Calculated properties

Al1 As2 Na3 (Ibam), Se dopant on an As site, site fraction 1/16 by optB88-vdW (remark: doubtful: the moment doesn't fit the electron count, so bands are partly filled on this k-mesh) -> net spin moment of the cell 0.656 μB, largest spin moment on one atom 0.022 μB
Co4Se5S3 (R3) by DFT-PBEsol -> formation energy -0.41 eV/atom